Relaxed structures from a DFT study of interstitial Li at the C core of the basal 30° Shockley partial in SiC (P63mc)

They can include metastable forms and reference structures, such as a clean host or a free molecule. Learned potentials proposed many of the starting structures, and made any amorphous part.

The defect in the dipole's cell (C448LiSi448, charge -1), relaxed in r2SCAN:
897
Lattice="19.1785 -20.1684 -0.681 18.2296 20.1684 0.7312 0 0 12.3107" pbc="T T T"
Si 20.821 -2.201 0.128
C 15.409 -0.334 0.07
Si 11.789 0.253 0.124
C 17.263 -17.958 0.193
Si 20.83 -17.335 0.197
C 20.9 -5.355 0.239
Si 19.107 -4.73 0.224
C 19.058 -2.836 0.151
C 24.434 -2.801 0.182
Si 15.488 -2.223 0.181
Si 26.209 -2.138 0.195
C 15.548 -15.435 0.285
C 20.882 -15.443 0.251
Si 19.109 -14.81 0.26
C 19.138 -12.914 0.29
C 24.496 -12.924 0.316
Si 15.582 -12.287 0.323
Si 20.923 -12.291 0.292
C 15.591 -10.404 0.321
C 20.931 -10.399 0.302
Si 17.368 -9.772 0.3
Si 22.713 -9.764 0.324
C 17.362 -7.881 0.281
C 22.707 -7.862 0.317
Si 15.581 -7.26 0.295
Si 20.919 -7.245 0.282
C 15.564 -5.377 0.264
Si 13.779 -4.753 0.303
Si 24.474 -4.698 0.277
C 13.741 -2.867 0.259
C 13.804 -12.904 0.362
C 10.257 -10.389 0.424
C 26.286 -10.404 0.386
Si 12.035 -9.769 0.372
C 12.033 -7.889 0.351
Si 10.256 -7.266 0.41
Si 26.285 -7.213 0.392
C 10.255 -5.396 0.418
C 26.281 -5.301 0.358
Si 28.07 -9.771 0.453
C 28.066 -7.857 0.478
Si 8.484 -4.765 0.503
Si 29.894 -4.701 0.543
Si 10.24 -2.249 0.456
C 31.671 -5.353 0.597
C 8.481 -2.897 0.563
C 29.938 -2.803 0.603
Si 5.005 -2.217 0.649
C 10.243 -0.465 0.557
C 3.219 -2.843 0.666
Si 31.751 -2.193 0.69
C 5.078 -0.324 0.742
Si 8.655 0.253 0.728
C 31.876 -0.298 0.837
Si 3.327 0.31 0.773
Si 35.414 0.32 0.839
Si 30.14 0.344 0.91
C 3.417 2.202 0.877
Si 7.036 2.795 0.95
C 8.81 2.144 1.018
C 30.2 2.242 1.025
Si 33.735 2.845 0.962
C 7.076 4.694 1.003
Si 5.296 5.34 0.969
Si 7.109 7.858 1.044
Si 28.479 2.972 1.141
Si 10.695 5.288 1.128
Si 32.014 5.375 1.068
C 10.689 7.209 1.128
C 28.489 4.827 1.162
Si 26.709 5.423 1.239
C 26.708 7.299 1.23
Si 12.471 7.847 1.207
Si 28.487 7.908 1.17
C 12.464 9.751 1.217
Si 24.927 10.405 1.225
C 24.93 12.285 1.22
Si 12.472 12.92 1.248
C 25 2.252 1.313
Si 12.522 2.771 1.346
C 12.498 4.678 1.259
C 23.183 4.753 1.32
Si 16.077 5.345 1.325
Si 21.405 5.373 1.34
C 16.053 7.243 1.283
C 21.385 7.265 1.308
Si 17.828 7.874 1.303
Si 23.154 7.899 1.283
C 17.817 9.764 1.292
C 23.15 9.778 1.264
Si 14.248 10.386 1.262
Si 19.596 10.399 1.292
C 14.252 12.288 1.282
C 19.602 12.291 1.299
Si 17.827 12.914 1.308
Si 23.16 12.914 1.268
C 17.85 14.803 1.34
C 23.175 14.795 1.299
Si 16.079 15.436 1.339
Si 21.412 15.433 1.337
Si 25.076 0.353 1.435
C 14.351 2.183 1.419
C 19.712 2.215 1.424
Si 17.921 2.834 1.422
Si 23.225 2.865 1.369
C 17.867 4.725 1.355
C 16.127 17.332 1.401
Si 17.918 17.962 1.418
C 23.347 -0.298 1.523
Si 19.814 0.319 1.528
C 17.992 19.858 1.497
C 18.071 -0.324 1.564
Si 14.494 0.284 1.598
C 19.923 -17.96 1.722
Si 18.161 -17.33 1.74
C 16.402 -2.851 1.719
C 21.735 -2.824 1.69
Si 18.155 -2.212 1.677
Si 23.503 -2.182 1.686
C 12.766 -0.367 1.689
C 18.21 -15.44 1.794
Si 16.443 -14.806 1.823
Si 21.786 -14.814 1.8
C 21.814 -12.915 1.83
Si 18.249 -12.291 1.834
C 18.259 -10.403 1.838
Si 20.038 -9.769 1.837
C 14.7 -7.889 1.843
C 20.032 -7.874 1.823
Si 18.249 -7.255 1.813
C 18.23 -5.368 1.775
C 23.584 -5.336 1.818
Si 16.444 -4.742 1.784
Si 21.784 -4.719 1.772
C 27.207 -2.723 1.815
Si 12.848 -2.244 1.805
C 16.468 -12.914 1.853
Si 12.922 -12.274 1.911
Si 23.603 -12.295 1.853
C 12.927 -10.398 1.903
C 23.608 -10.397 1.87
Si 14.704 -9.774 1.864
Si 25.393 -9.762 1.915
C 25.388 -7.849 1.92
Si 12.919 -7.273 1.879
Si 23.598 -7.232 1.86
C 12.911 -5.402 1.861
Si 27.191 -4.656 1.903
Si 9.365 -9.769 1.971
C 9.363 -7.895 1.955
Si 7.59 -7.27 2.02
Si 28.965 -7.226 2.034
C 7.596 -5.4 2.046
Si 11.133 -4.776 1.952
C 11.111 -2.903 1.986
C 28.975 -5.32 2.051
Si 5.837 -4.747 2.107
Si 7.645 -2.242 2.13
Si 29.05 -2.161 2.144
Si 32.58 -4.724 2.16
C 5.861 -2.858 2.172
C 32.628 -2.827 2.228
Si 2.345 -2.209 2.216
Si 34.427 -2.203 2.267
C 7.721 -0.353 2.256
C 2.412 -0.314 2.291
Si 0.661 0.317 2.315
Si 5.979 0.291 2.303
Si 27.635 0.55 2.346
C 34.513 -0.307 2.366
Si 32.758 0.329 2.402
Si 4.331 2.823 2.436
C 29.272 -0.294 2.454
C 6.101 2.184 2.456
C 32.84 2.218 2.496
C 4.384 4.717 2.492
Si 9.769 2.718 2.619
Si 31.089 2.861 2.565
C 9.788 4.644 2.635
C 31.122 4.75 2.613
Si 7.997 5.306 2.564
C 8.005 7.221 2.588
C 27.62 2.369 2.704
Si 29.368 5.42 2.693
C 29.375 7.296 2.701
Si 9.791 7.844 2.656
C 9.786 9.752 2.681
Si 11.568 10.389 2.746
Si 25.852 2.919 2.823
C 25.827 4.791 2.796
Si 13.394 5.319 2.798
Si 24.054 5.398 2.843
C 13.375 7.226 2.761
C 18.722 7.254 2.848
C 24.043 7.283 2.819
Si 15.153 7.861 2.81
Si 20.494 7.884 2.844
Si 25.817 7.907 2.775
C 15.143 9.756 2.806
C 20.486 9.77 2.829
C 25.815 9.779 2.757
Si 16.925 10.392 2.828
Si 22.263 10.404 2.808
C 11.569 12.298 2.772
C 16.93 12.289 2.842
C 22.267 12.291 2.809
Si 15.152 12.913 2.831
Si 20.496 12.915 2.838
C 11.602 2.123 2.884
C 22.361 2.23 2.927
Si 15.243 2.817 2.943
Si 20.581 2.847 2.949
C 15.193 4.71 2.866
C 20.529 4.736 2.891
Si 18.747 5.359 2.887
C 15.176 14.805 2.862
C 20.515 14.801 2.869
Si 18.748 15.435 2.888
C 18.79 17.329 2.946
C 26.056 -0.248 2.989
Si 22.451 0.335 3.042
C 17.048 2.204 2.972
C 15.45 -0.341 3.126
C 20.709 -0.312 3.087
Si 17.176 0.308 3.086
C 19.059 -2.837 3.231
Si 20.82 -2.2 3.208
Si 11.768 0.221 3.206
C 17.263 -17.957 3.269
Si 20.826 -17.333 3.275
C 20.88 -15.441 3.329
Si 19.108 -14.809 3.338
C 15.575 -5.386 3.341
C 20.9 -5.356 3.318
Si 19.108 -4.731 3.303
C 13.773 -2.889 3.32
C 24.45 -2.788 3.259
Si 15.51 -2.23 3.25
Si 26.237 -2.118 3.279
C 15.549 -15.435 3.362
C 13.804 -12.905 3.44
C 19.137 -12.914 3.368
C 24.497 -12.925 3.394
Si 15.583 -12.289 3.4
Si 20.922 -12.291 3.37
C 15.593 -10.407 3.398
C 20.931 -10.399 3.38
Si 12.036 -9.776 3.449
Si 17.37 -9.774 3.377
Si 22.713 -9.765 3.402
C 12.035 -7.899 3.429
C 17.367 -7.884 3.358
C 22.707 -7.864 3.395
Si 15.587 -7.266 3.372
Si 20.919 -7.246 3.36
C 26.283 -5.301 3.434
Si 13.794 -4.771 3.374
Si 24.48 -4.691 3.354
C 10.255 -10.39 3.502
C 26.287 -10.405 3.464
Si 28.07 -9.771 3.529
Si 10.252 -7.291 3.485
Si 26.285 -7.213 3.469
C 10.248 -5.431 3.493
C 28.067 -7.857 3.555
Si 8.48 -4.79 3.581
Si 29.893 -4.702 3.626
C 8.475 -2.918 3.645
Si 10.241 -2.326 3.585
C 31.671 -5.353 3.675
C 3.207 -2.846 3.741
C 29.934 -2.805 3.693
Si 4.986 -2.221 3.724
Si 31.746 -2.189 3.775
C 5.039 -0.326 3.809
Si 8.578 0.249 3.844
Si 3.303 0.311 3.843
C 31.856 -0.295 3.933
Si 35.416 0.32 3.915
Si 30.1 0.352 4.005
C 3.413 2.203 3.955
Si 7.026 2.796 4.029
Si 33.735 2.846 4.038
Si 5.295 5.34 4.046
C 10.215 -0.511 4.147
C 8.803 2.131 4.095
C 30.202 2.24 4.109
C 7.077 4.692 4.082
Si 32.015 5.375 4.146
Si 7.11 7.856 4.121
Si 28.473 2.929 4.228
C 28.484 4.803 4.243
Si 10.698 5.287 4.199
C 10.69 7.206 4.204
Si 28.486 7.908 4.248
C 12.502 4.675 4.329
Si 26.711 5.417 4.317
C 26.708 7.295 4.308
Si 12.472 7.847 4.283
C 12.464 9.75 4.294
C 23.149 9.777 4.342
Si 14.248 10.386 4.339
Si 24.927 10.403 4.303
C 24.928 12.282 4.299
Si 12.471 12.92 4.326
Si 23.158 12.91 4.345
C 25 2.261 4.388
Si 12.535 2.774 4.41
Si 23.226 2.866 4.444
C 17.868 4.724 4.434
C 23.183 4.754 4.397
Si 16.078 5.345 4.402
Si 21.405 5.373 4.417
C 16.053 7.243 4.36
C 21.384 7.265 4.385
Si 17.828 7.874 4.381
Si 23.153 7.898 4.36
C 17.817 9.763 4.369
Si 19.596 10.398 4.369
C 14.252 12.288 4.36
C 19.602 12.291 4.377
Si 17.827 12.913 4.386
C 17.85 14.803 4.417
C 23.17 14.791 4.375
Si 16.079 15.436 4.416
Si 21.407 15.431 4.414
Si 25.115 0.37 4.496
C 14.362 2.18 4.487
C 19.712 2.215 4.503
Si 17.922 2.834 4.5
C 16.127 17.331 4.477
Si 17.917 17.962 4.495
C 18.067 -0.323 4.65
C 23.367 -0.289 4.585
Si 14.559 0.283 4.633
Si 19.812 0.319 4.611
C 17.992 19.858 4.573
C 12.873 -0.401 4.668
C 19.921 -17.96 4.8
Si 18.16 -17.33 4.818
Si 21.786 -4.718 4.849
C 16.404 -2.85 4.801
C 21.738 -2.821 4.766
Si 18.156 -2.212 4.758
Si 23.508 -2.175 4.759
C 18.209 -15.44 4.872
Si 16.442 -14.806 4.902
Si 21.785 -14.813 4.878
C 16.468 -12.914 4.932
C 21.814 -12.915 4.908
Si 18.249 -12.291 4.912
Si 23.604 -12.296 4.931
C 18.259 -10.404 4.916
C 23.609 -10.398 4.948
Si 14.707 -9.779 4.942
Si 20.038 -9.77 4.916
C 14.709 -7.898 4.921
C 20.033 -7.874 4.901
Si 18.249 -7.255 4.891
Si 23.598 -7.232 4.936
C 12.933 -5.427 4.936
C 18.231 -5.368 4.854
C 23.585 -5.336 4.892
Si 16.445 -4.743 4.864
C 27.198 -2.732 4.896
Si 12.887 -2.291 4.854
Si 12.923 -12.275 4.989
C 12.929 -10.4 4.982
Si 25.393 -9.762 4.992
C 9.362 -7.899 5.038
C 25.389 -7.849 4.998
Si 12.931 -7.29 4.956
Si 11.155 -4.843 5.013
Si 27.189 -4.659 4.981
C 11.172 -3.014 5.014
Si 9.364 -9.772 5.051
Si 7.589 -7.274 5.101
Si 28.965 -7.228 5.112
C 7.59 -5.403 5.126
C 28.973 -5.324 5.13
Si 5.827 -4.757 5.184
Si 32.582 -4.726 5.237
C 5.835 -2.872 5.245
Si 7.601 -2.265 5.198
Si 29.021 -2.149 5.222
C 32.633 -2.83 5.303
Si 2.341 -2.21 5.295
Si 34.43 -2.203 5.343
C 7.588 -0.373 5.291
C 2.407 -0.314 5.372
C 34.522 -0.308 5.441
Si 0.656 0.317 5.395
Si 5.901 0.295 5.373
C 29.16 -0.264 5.515
Si 32.77 0.33 5.471
C 6.093 2.182 5.535
Si 4.325 2.828 5.516
C 32.844 2.22 5.573
Si 31.094 2.863 5.64
C 4.383 4.719 5.57
Si 8 5.302 5.641
Si 9.788 2.722 5.682
C 9.796 4.64 5.71
C 31.124 4.751 5.69
C 8.007 7.217 5.666
Si 9.792 7.845 5.732
C 27.591 2.373 5.777
Si 29.369 5.422 5.762
C 13.375 7.226 5.837
C 29.375 7.297 5.776
C 9.786 9.753 5.758
C 25.814 9.778 5.835
Si 11.569 10.389 5.823
C 10.251 -0.517 5.923
Si 25.837 2.929 5.898
C 15.192 4.71 5.943
C 25.821 4.798 5.876
Si 13.395 5.321 5.873
Si 24.051 5.401 5.921
C 18.722 7.254 5.926
C 24.041 7.284 5.897
Si 15.154 7.862 5.887
Si 20.494 7.884 5.922
Si 25.816 7.905 5.852
C 15.143 9.756 5.884
C 20.486 9.77 5.907
Si 16.925 10.392 5.906
Si 22.262 10.403 5.886
C 11.569 12.297 5.85
C 16.931 12.289 5.92
C 22.267 12.29 5.888
Si 15.152 12.912 5.908
Si 20.495 12.914 5.917
C 15.177 14.804 5.94
C 20.513 14.8 5.948
C 25.949 -0.285 6.045
C 11.647 2.123 5.955
C 17.045 2.204 6.05
C 22.364 2.23 6.005
Si 15.243 2.818 6.02
Si 20.582 2.846 6.027
C 20.53 4.735 5.969
Si 18.747 5.359 5.965
Si 18.747 15.435 5.966
C 18.787 17.328 6.024
Si 11.95 0.209 6.1
Si 22.462 0.335 6.113
Si 27.59 0.554 6.141
C 15.425 -0.335 6.216
C 20.716 -0.312 6.165
Si 17.163 0.308 6.172
C 17.262 -17.958 6.349
C 19.059 -2.836 6.311
C 24.434 -2.801 6.338
Si 15.506 -2.225 6.333
Si 20.822 -2.2 6.286
Si 20.825 -17.332 6.353
C 15.548 -15.435 6.441
C 20.88 -15.441 6.407
Si 19.108 -14.809 6.416
C 19.137 -12.914 6.446
Si 20.923 -12.291 6.448
C 17.366 -7.883 6.437
Si 15.586 -7.264 6.45
Si 20.919 -7.246 6.438
C 15.572 -5.382 6.42
C 20.901 -5.355 6.395
Si 19.108 -4.73 6.381
Si 24.474 -4.697 6.432
C 13.765 -2.875 6.407
Si 26.209 -2.138 6.351
C 13.803 -12.905 6.519
C 24.5 -12.929 6.471
Si 15.583 -12.289 6.479
C 15.593 -10.407 6.478
C 20.931 -10.399 6.458
C 26.287 -10.405 6.54
Si 12.036 -9.775 6.529
Si 17.369 -9.774 6.456
Si 22.713 -9.764 6.479
C 12.035 -7.898 6.508
C 22.707 -7.863 6.472
Si 26.285 -7.214 6.547
C 26.281 -5.301 6.513
Si 13.791 -4.765 6.457
Si 10.265 -2.329 6.499
C 10.256 -10.391 6.582
Si 28.07 -9.771 6.607
C 28.066 -7.857 6.633
Si 10.252 -7.289 6.567
C 10.25 -5.428 6.568
Si 8.483 -4.78 6.654
Si 29.894 -4.701 6.699
C 8.486 -2.9 6.697
C 31.672 -5.353 6.752
C 3.206 -2.848 6.821
C 29.938 -2.803 6.758
Si 4.983 -2.222 6.807
Si 31.751 -2.193 6.845
Si 8.565 0.182 6.767
C 5.028 -0.328 6.898
Si 3.297 0.312 6.93
C 31.877 -0.298 6.992
Si 35.413 0.32 6.995
C 3.41 2.204 7.033
Si 30.14 0.343 7.065
Si 7.042 2.773 7.109
Si 33.734 2.845 7.117
Si 5.3 5.333 7.124
C 8.85 2.092 7.165
C 30.2 2.242 7.18
C 7.089 4.678 7.158
Si 32.014 5.375 7.224
Si 7.11 7.858 7.197
Si 28.479 2.972 7.296
C 28.489 4.827 7.317
Si 10.7 5.296 7.277
C 10.69 7.21 7.281
Si 28.486 7.906 7.327
C 12.501 4.686 7.407
Si 26.709 5.422 7.394
C 16.052 7.243 7.438
C 26.707 7.298 7.386
Si 12.473 7.849 7.361
Si 23.154 7.898 7.438
C 12.464 9.751 7.371
C 17.817 9.763 7.447
C 23.149 9.777 7.42
Si 14.248 10.387 7.417
Si 19.596 10.398 7.447
Si 24.927 10.402 7.382
C 14.252 12.288 7.437
C 24.928 12.282 7.379
Si 12.472 12.92 7.404
Si 23.158 12.909 7.425
C 25 2.252 7.469
Si 12.549 2.793 7.498
Si 23.225 2.865 7.525
C 17.866 4.724 7.512
C 23.183 4.753 7.476
Si 16.076 5.345 7.481
Si 21.405 5.373 7.496
C 21.384 7.264 7.463
Si 17.827 7.874 7.458
C 19.602 12.291 7.455
Si 17.827 12.913 7.464
C 17.849 14.803 7.496
C 23.169 14.789 7.456
Si 16.079 15.436 7.495
Si 21.406 15.43 7.493
Si 25.076 0.352 7.591
C 14.36 2.189 7.568
C 19.71 2.215 7.581
Si 17.92 2.834 7.579
C 16.126 17.332 7.557
Si 17.916 17.962 7.575
C 18.062 -0.322 7.728
C 23.347 -0.298 7.68
Si 14.492 0.292 7.724
Si 19.809 0.319 7.688
Li 10.524 0.866 7.7
C 17.991 19.858 7.655
C 21.735 -2.824 7.848
Si 18.152 -2.211 7.837
Si 23.503 -2.182 7.842
C 12.745 -0.349 7.783
C 19.922 -17.96 7.879
Si 18.161 -17.33 7.896
C 18.21 -15.44 7.95
C 18.228 -5.366 7.932
Si 16.442 -4.739 7.943
Si 21.784 -4.719 7.928
C 16.397 -2.846 7.882
Si 12.845 -2.246 7.933
Si 16.442 -14.805 7.98
Si 21.787 -14.815 7.955
C 16.468 -12.913 8.01
C 21.815 -12.916 7.985
Si 18.249 -12.29 7.99
Si 23.604 -12.297 8.008
C 18.259 -10.403 7.995
C 23.609 -10.398 8.025
Si 14.704 -9.773 8.02
Si 20.038 -9.769 7.993
C 14.701 -7.888 7.998
C 20.032 -7.873 7.979
Si 12.921 -7.272 8.034
Si 18.248 -7.253 7.97
Si 23.598 -7.232 8.016
C 12.913 -5.399 8.013
C 23.584 -5.336 7.973
C 27.207 -2.722 7.97
Si 12.922 -12.273 8.068
C 12.928 -10.398 8.061
Si 9.365 -9.768 8.13
Si 25.393 -9.762 8.07
C 9.363 -7.894 8.118
C 25.388 -7.849 8.075
Si 11.136 -4.779 8.079
Si 27.191 -4.656 8.058
C 11.118 -2.909 8.055
Si 7.591 -7.267 8.178
Si 28.965 -7.226 8.189
C 7.596 -5.395 8.201
C 28.975 -5.32 8.206
Si 5.835 -4.749 8.261
Si 32.58 -4.724 8.315
C 5.854 -2.864 8.317
Si 7.635 -2.245 8.277
Si 29.051 -2.161 8.299
C 32.628 -2.827 8.383
Si 2.344 -2.209 8.375
Si 34.427 -2.203 8.423
C 7.684 -0.361 8.352
Si 5.959 0.287 8.438
C 2.408 -0.314 8.456
C 34.514 -0.307 8.523
Si 0.659 0.317 8.476
Si 27.636 0.551 8.502
C 29.273 -0.294 8.61
Si 32.758 0.328 8.558
C 6.104 2.178 8.61
Si 4.332 2.822 8.591
C 4.386 4.716 8.647
C 32.84 2.218 8.652
Si 31.089 2.861 8.721
Si 7.991 5.314 8.722
C 8.004 7.224 8.743
Si 9.767 2.789 8.834
C 9.789 4.674 8.791
C 31.122 4.75 8.769
Si 29.368 5.42 8.849
Si 9.791 7.847 8.811
C 9.786 9.754 8.836
C 27.62 2.369 8.859
C 13.374 7.229 8.916
C 29.375 7.296 8.858
Si 25.817 7.907 8.931
C 25.815 9.779 8.913
Si 11.569 10.389 8.901
C 11.569 12.298 8.928
C 11.626 2.154 9.029
Si 25.852 2.919 8.979
C 15.191 4.711 9.022
C 20.528 4.736 9.047
C 25.827 4.792 8.952
Si 13.393 5.325 8.957
Si 18.745 5.359 9.043
Si 24.054 5.398 8.998
C 18.721 7.254 9.004
C 24.043 7.283 8.975
Si 15.153 7.862 8.965
Si 20.493 7.884 9
C 15.143 9.757 8.962
C 20.485 9.77 8.984
Si 16.925 10.392 8.984
Si 22.262 10.404 8.965
C 16.93 12.289 8.998
C 22.267 12.291 8.967
Si 15.152 12.913 8.986
Si 20.495 12.915 8.995
C 15.176 14.806 9.018
C 20.514 14.8 9.027
Si 18.748 15.435 9.045
C 26.057 -0.248 9.144
C 17.042 2.204 9.128
C 22.359 2.23 9.083
Si 15.241 2.818 9.104
Si 20.579 2.847 9.105
C 18.789 17.328 9.103
C 20.705 -0.313 9.244
Si 17.147 0.307 9.246
Si 22.449 0.335 9.199
C 15.398 -0.332 9.29
C 17.263 -17.958 9.426
Si 20.83 -17.334 9.43
C 19.055 -2.836 9.389
C 24.451 -2.789 9.415
Si 15.486 -2.221 9.41
Si 20.817 -2.2 9.365
Si 26.237 -2.118 9.434
C 10.228 -0.45 9.409
Si 11.864 0.222 9.394
C 15.549 -15.435 9.518
C 20.882 -15.443 9.484
Si 19.109 -14.81 9.494
C 19.138 -12.914 9.524
C 24.497 -12.925 9.55
Si 20.923 -12.291 9.525
C 20.931 -10.399 9.535
Si 17.368 -9.771 9.533
C 17.362 -7.879 9.514
Si 15.58 -7.258 9.528
Si 20.919 -7.245 9.516
C 15.563 -5.374 9.497
C 20.899 -5.355 9.474
Si 13.778 -4.749 9.534
Si 19.106 -4.73 9.46
Si 24.48 -4.691 9.509
C 13.737 -2.858 9.483
C 13.804 -12.904 9.596
Si 15.583 -12.287 9.556
C 15.592 -10.404 9.555
C 26.287 -10.404 9.619
Si 12.035 -9.768 9.606
Si 22.713 -9.765 9.557
C 12.033 -7.888 9.585
C 22.706 -7.864 9.55
Si 10.255 -7.268 9.642
Si 26.285 -7.213 9.624
C 10.254 -5.398 9.642
C 26.284 -5.301 9.589
Si 10.241 -2.242 9.612
C 10.256 -10.387 9.66
Si 28.07 -9.771 9.685
C 28.067 -7.857 9.71
Si 8.485 -4.762 9.733
C 31.671 -5.353 9.83
Si 29.893 -4.702 9.781
C 8.484 -2.892 9.784
C 29.934 -2.805 9.849
C 3.216 -2.845 9.898
Si 5.001 -2.219 9.883
Si 31.746 -2.189 9.93
Si 8.667 0.244 9.933
C 5.064 -0.326 9.969
Si 3.32 0.31 10.004
C 31.856 -0.295 10.089
Si 35.417 0.32 10.072
C 3.417 2.202 10.109
Si 30.1 0.352 10.16
Si 7.033 2.791 10.189
Si 33.735 2.846 10.194
C 7.078 4.692 10.236
Si 5.296 5.339 10.203
C 8.814 2.141 10.259
C 30.202 2.24 10.264
Si 32.015 5.375 10.301
Si 7.108 7.859 10.278
Si 28.473 2.929 10.383
C 28.485 4.803 10.399
Si 10.7 5.303 10.37
C 10.69 7.215 10.361
Si 12.473 7.85 10.441
Si 28.486 7.911 10.405
C 12.464 9.752 10.45
C 25 2.261 10.543
C 12.5 4.686 10.487
Si 26.711 5.417 10.472
C 16.052 7.243 10.516
C 21.384 7.265 10.541
C 26.709 7.296 10.463
Si 17.827 7.874 10.536
Si 23.154 7.899 10.515
C 17.817 9.763 10.525
C 23.15 9.778 10.498
Si 14.248 10.387 10.495
Si 19.596 10.398 10.525
Si 24.928 10.406 10.459
C 14.252 12.289 10.515
C 19.602 12.291 10.533
C 24.93 12.286 10.455
Si 12.471 12.92 10.482
Si 17.827 12.913 10.542
Si 23.16 12.914 10.502
C 23.174 14.794 10.533
C 14.353 2.189 10.648
Si 12.528 2.786 10.583
Si 23.226 2.866 10.599
C 17.865 4.724 10.59
C 23.183 4.754 10.552
Si 16.075 5.345 10.56
Si 21.405 5.374 10.573
C 17.85 14.803 10.574
Si 16.08 15.436 10.572
Si 21.411 15.433 10.57
C 16.128 17.331 10.634
C 23.367 -0.29 10.739
Si 25.115 0.37 10.651
C 19.708 2.214 10.659
Si 17.917 2.833 10.658
Si 17.918 17.962 10.652
C 17.994 19.858 10.733
C 18.052 -0.322 10.803
Si 14.501 0.292 10.827
Si 19.802 0.318 10.764
C 21.738 -2.822 10.921
Si 18.145 -2.211 10.913
Si 23.508 -2.175 10.914
C 12.785 -0.358 10.926
C 19.925 -17.961 10.956
Si 18.162 -17.331 10.973
C 18.211 -15.441 11.027
Si 21.786 -14.814 11.033
Si 18.246 -7.253 11.047
C 18.225 -5.365 11.009
C 23.585 -5.336 11.047
Si 16.437 -4.738 11.02
Si 21.786 -4.718 11.004
C 16.388 -2.845 10.957
Si 12.838 -2.243 11.034
Si 16.443 -14.806 11.057
C 16.468 -12.913 11.087
C 21.814 -12.915 11.063
Si 12.923 -12.272 11.145
Si 18.249 -12.29 11.067
Si 23.603 -12.295 11.086
C 12.927 -10.395 11.137
C 18.259 -10.402 11.071
C 23.609 -10.397 11.103
Si 14.703 -9.77 11.097
Si 20.037 -9.769 11.071
Si 25.393 -9.761 11.148
C 14.698 -7.885 11.076
C 20.03 -7.873 11.056
Si 12.918 -7.264 11.112
Si 23.598 -7.232 11.092
C 12.907 -5.39 11.093
Si 27.189 -4.66 11.137
C 27.198 -2.733 11.051
Si 9.366 -9.762 11.206
C 9.367 -7.884 11.193
C 25.389 -7.848 11.153
Si 11.13 -4.755 11.168
C 11.103 -2.89 11.168
Si 7.592 -7.263 11.254
Si 28.965 -7.228 11.268
C 7.599 -5.392 11.279
C 28.973 -5.324 11.285
Si 5.84 -4.743 11.339
Si 32.581 -4.726 11.392
C 5.863 -2.857 11.4
Si 7.646 -2.228 11.36
Si 29.021 -2.149 11.378
C 32.633 -2.83 11.459
Si 2.351 -2.209 11.451
Si 34.43 -2.203 11.499
C 2.422 -0.314 11.531
C 7.704 -0.343 11.458
Si 5.981 0.293 11.521
C 34.521 -0.308 11.597
Si 0.666 0.316 11.552
Si 32.77 0.33 11.627
C 29.16 -0.264 11.67
C 6.098 2.186 11.689
C 32.844 2.22 11.729
Si 4.332 2.824 11.669
C 4.383 4.718 11.725
Si 31.093 2.864 11.795
C 31.124 4.751 11.846
Si 7.998 5.307 11.799
C 8.005 7.222 11.821
C 27.591 2.373 11.932
Si 9.784 2.72 11.868
C 9.791 4.65 11.867
Si 29.37 5.423 11.917
C 29.376 7.298 11.931
Si 9.791 7.847 11.891
C 9.786 9.754 11.915
C 25.822 4.799 12.031
Si 13.391 5.32 12.037
C 13.374 7.226 11.995
Si 15.153 7.862 12.044
Si 25.818 7.909 12.008
C 15.143 9.756 12.04
C 25.817 9.782 11.99
Si 11.569 10.389 11.979
Si 22.263 10.405 12.042
C 11.569 12.298 12.006
C 22.268 12.293 12.044
C 11.624 2.152 12.111
Si 25.837 2.93 12.053
C 15.19 4.71 12.101
C 20.53 4.736 12.123
Si 18.746 5.359 12.12
Si 24.051 5.402 12.076
C 18.722 7.254 12.081
C 24.042 7.286 12.052
Si 20.494 7.885 12.078
C 20.486 9.77 12.062
Si 16.925 10.392 12.062
C 16.93 12.289 12.075
Si 15.152 12.912 12.064
Si 20.496 12.916 12.072
C 15.177 14.805 12.095
C 20.516 14.802 12.104
Si 18.749 15.436 12.122
C 25.949 -0.285 12.2
C 17.04 2.204 12.208
C 22.364 2.23 12.16
Si 15.235 2.816 12.183
Si 20.581 2.846 12.181
C 18.793 17.33 12.18
C 20.715 -0.313 12.315
Si 17.151 0.307 12.329
Si 22.462 0.335 12.265
Si 27.59 0.555 12.296
